DFT results

formula, system, functional, C_Q(⁶⁹Ga) [MHz], local spin population from Voronoi analysis [electrons]
hexagonal GaN, "Hg_Ga, charge 0, spin 1/2, about Cs symmetry, nucleus: Ga with 4 N at 1.92 to 1.95 Å, 4.79 Å from the atom with the most spin, mean of 2 alike", r2SCAN on HSE06 geometries, -8.09, 0.001